DFT results

Task: estimate the r²SCAN ΔSCF on r²SCAN+rVV10 geometries result for a surface Co atom (bonded to 9 Co, and to 2 C of the adsorbate; 0.2 Å above the adsorbate-free surface's top heavy atom) beside reacted EtI (split into C2H5 (on Co) and I (on Co)) on uncovered (0001) face of cobalt (adsorption density 1.19 nm⁻²) (remark: its lab check passed, but had no case like this; other products may be lower; about the mean of a spin-split line).
Answer: Co 2p3/2 binding energy shift relative to the substrate peak -0.05 eV, Co 2p3/2 CLS in the initial-state approximation, relative to the substrate peak -0.16 eV and final-state component of the Co 2p3/2 CLS (referenced to the substrate line) 0.11 eV